| Formula | Space group | System | Functional | Result |
|---|---|---|---|---|
| AlSnO3 | P-31m, trigonal | - | DFT (r2SCAN) | lowest optical-branch frequency at the BZ center (negative for an imaginary mode) 144.2 1/cm; mean electronic dielectric constant ε_∞ 3.728; directionally averaged long-wavelength refractive index 1.931; linear birefringence (e-ray index minus o-ray index) 0.237 |
| B1 PbSe | - | uniaxial ε_[111] = -3.6%, ε_⊥ = 0 | GFN1-xTB (tight binding) | lowest optical-branch frequency at the BZ center (negative for an imaginary mode) -44.49 1/cm |
| K2AgAuTe2 | P-6m2, hexagonal | - | MACE-MPA-0 (machine-learned potential) | lowest optical-branch frequency at the BZ center (negative for an imaginary mode) 24.52 1/cm |
| Mn2FeNi | Pmm2 | at 2 GPa | MEAM (force field) | lowest optical-branch frequency at the BZ center (negative for an imaginary mode) 119.0 1/cm |
| InAl2PAs2 | Immm, orthorhombic | - | DFT (PBEsol) | lowest optical-branch frequency at the BZ center (negative for an imaginary mode) 82.04 1/cm |
| Ni2AuCd | P4/mmm, tetragonal | +0.5% strain applied along the [100] axis | DFT (r2SCAN) | lowest optical-branch frequency at the BZ center (negative for an imaginary mode) 83.95 1/cm |
| Li4NI | R-3m, rhombohedral | - | PET-MAD-S 1.6 (machine-learned potential) | lowest optical-branch frequency at the BZ center (negative for an imaginary mode) 108.1 1/cm |
| Ti2Mg | Cmcm, orthorhombic | - | DFT (r2SCAN) | lowest optical-branch frequency at the BZ center (negative for an imaginary mode) -74.60 1/cm |
| ZrPd2In | Fm-3m | - | PET-OMAD-S (machine-learned potential) | lowest optical-branch frequency at the BZ center (negative for an imaginary mode) 83.88 1/cm |
| Co2SiGe2 | P-3m1, trigonal | - | hybrid DFT (HSE06) | lowest optical-branch frequency at the BZ center (negative for an imaginary mode) 154.1 1/cm |
| MgSc3O | Pm-3m | - | MACE-MPA-0 (machine-learned potential) | lowest optical-branch frequency at the BZ center (negative for an imaginary mode) 173.8 1/cm |
| CsRb2BiF6 | R3, rhombohedral | (0001) plane strained biaxially by +1% | DFT (r2SCAN) | lowest optical-branch frequency at the BZ center (negative for an imaginary mode) 62.29 1/cm; mean electronic dielectric constant ε_∞ 2.175; directionally averaged long-wavelength refractive index 1.475; linear birefringence (e-ray index minus o-ray index) -0.017 |